Simulation summary

- thermal ZrBr4/Al(CH3)2Cl/H2 ALD process for ZrAl3 on the Al-terminated (110) face of D0₂₃-type ZrAl3, doses: 10 Pa for 2 s then 100 Pa for 10 s then 100 Pa for 10 s, with 5 s purges: a mean-field microkinetic model on optB88-vdW//rev-vdW-DF2 (worse than guessing on published processes) (remark: this model missed its lab check; saturation is unsure, as dense layers rebuild the surface; growth, with solid C favoured; the amount may depend on the film's assumed reach; the co-reactant alone keeps depositing its own metal) net GPC (Al, 400 °C) 1.8 atoms/nm², net GPC (Zr, 400 °C) 0.59 atoms/nm²
- w-AlN, native N interstitial next to a Sc dopant on an Al site (N_{i}–Sc_{Al}), charge -3, Cs symmetry, local vibrational mode: the 3rd highest of 3, mostly of atoms other than the defect's N: r²SCAN mode kinetic energy fraction on N at 2.33 Å from the defect's N 0.73, squared amplitude of the normalized mass-weighted eigenvector on an Al atom close to the defect 0.13, kinetic energy distribution (KED) fraction for the N atom in the defect 0.05, mode kinetic energy fraction on N at 2.32 Å from the defect's N 0.04